Computed values

CuPdO2 in Pmmm
functional: r2SCAN meta-GGA
formation energy: -0.7 eV/atom

triclinic Cs7CNBr6 in P1
functional: r2SCAN meta-GGA
formation energy: -1.7 eV/atom

ScGaHfO5 in P21/m
functional: r2SCAN meta-GGA
formation energy: -3.3 eV/atom

rhombohedral Sc3LuO6 in R3
functional: r2SCAN meta-GGA
formation energy: -3.8 eV/atom

trigonal AlScP2 in P3m1
functional: r²SCAN+rVV10
formation energy: -1.2 eV/atom

rhombohedral PtMgSc3P5 in R3m
functional: r²SCAN+rVV10
formation energy: -1.2 eV/atom

orthorhombic HfCoYN3 in Pmmn
functional: r²SCANh
formation energy: -1.4 eV/atom

orthorhombic NiY3O6 in Pnnm
functional: r²SCAN+U
formation energy: -3.0 eV/atom

monoclinic In2PdGeTe5 in P2_1
functional: r²SCAN+rVV10
formation energy: -0.3 eV/atom

orthorhombic AlAgSr in Pnnm
functional: r2SCAN meta-GGA
formation energy: -0.3 eV/atom

trigonal CuGeC in P3
functional: r2SCAN meta-GGA
formation energy: 0.1 eV/atom

monoclinic In3O4 in Cc, spin polarization neglected
functional: r2SCAN meta-GGA
formation energy: -1.7 eV/atom

rhombohedral V6Al2Mg19O28 in R3
functional: r²SCAN+U
formation energy: -2.8 eV/atom

orthorhombic Ag3ZrSi in Cmcm
functional: r2SCAN meta-GGA
formation energy: -0.3 eV/atom

orthorhombic LiScO2 (lithium scandate) in Pnma
functional: r2SCAN meta-GGA
formation energy: -3.2 eV/atom

tetragonal Th2Ag2N2TeSe in P4/nmm
functional: r2SCAN meta-GGA
formation energy: -1.4 eV/atom

Na2NiH6 in Fm-3m
functional: r²SCANh
formation energy: -0.3 eV/atom

tetragonal Be4Fe8Re2WSi in P4/mmm
functional: r2SCAN meta-GGA
formation energy: 0.0 eV/atom

monoclinic Zr5C3 in P2_1/m
functional: r2SCAN meta-GGA
formation energy: -0.8 eV/atom

orthorhombic MoHfZnO6 in Pbcn
functional: r2SCAN meta-GGA
formation energy: -2.5 eV/atom

orthorhombic MgSiO3 (magnesium metasilicate) in Pnma
functional: r2SCAN meta-GGA
formation energy: -2.8 eV/atom
measured: formation enthalpy = -1445.1 kJ/mol (perovskite (orthorhombic), 298 K)

monoclinic AlRh3Sc in C2/m
functional: r2SCAN meta-GGA
formation energy: -0.9 eV/atom

monoclinic TiRhCuAgO4 in P2_1/c
functional: r²SCAN+U
formation energy: -1.6 eV/atom

cubic AlTiCu2 in Fm-3m
functional: r2SCAN meta-GGA
formation energy: -0.3 eV/atom

trigonal Sn2Pd9Ni in P-3m1
functional: r2SCAN meta-GGA
formation energy: -0.3 eV/atom

trigonal Ni7O8 in P-3m1
functional: r²SCAN+U
formation energy: -1.1 eV/atom

trigonal ScZn3AgSe5 in P3m1
functional: r²SCAN+rVV10
formation energy: -0.9 eV/atom

hexagonal GaMo3C2 in P-6m2
functional: r2SCAN meta-GGA
formation energy: -0.1 eV/atom

Mg2Ti3 in P4/nmm
functional: r2SCAN meta-GGA
formation energy: 0.0 eV/atom

orthorhombic NiTiP in Pnma
functional: r2SCAN meta-GGA
formation energy: -1.1 eV/atom

Bi2O3 in R3m
functional: r2SCAN meta-GGA
formation energy: -1.0 eV/atom
measured: Bi2O3 (P21/c): formation enthalpy = -573.9 kJ/mol

La2TiO5 in P21/m
functional: r²SCAN+U
formation energy: -3.7 eV/atom